Computed values

formula & symmetry & system & method & surface energy per unit area [J/m²] \\
\hline
Pt2SnO6 & C2/m & (201) surface & r2SCAN & 0.88 \\
In2Ga2AsP3 & C2 & (210) surface & r2SCAN & 0.75 \\